According to PBEsol, InAlN2 (space group Pmmn) (on the lattice of ScAlN2) has a mean distance to the nearest neighbour of 2.044 Å and a mean distance from the In site to its 6 nearest neighbours of 2.223 Å.

At the PBEsol level, O4SeSn (space group #62) (lattice fixed to that of SnSO4) shows a mean distance to the nearest neighbour of 1.759 Å and a mean distance from the Se site to its 4 nearest neighbours of 1.657 Å.

At the r2SCAN level, GePt4Si3 (space group #26) (under uniaxial strain of +2% in the [010] direction, other dimensions fixed) shows a mean distance to the nearest neighbour of 2.435 Å, a shortest distance from Ge to its first shell of neighbours of 2.498 Å and a longest distance from Ge to its first shell of neighbours of 2.962 Å.

According to PBE, BaBrPYb (space group #160) (under uniaxial strain of -3.6% in the [0001] direction, other dimensions fixed) has a mean distance to the nearest neighbour of 3.012 Å, a shortest distance from Yb to its first shell of neighbours of 2.884 Å and a longest distance from Yb to its first shell of neighbours of 3.169 Å.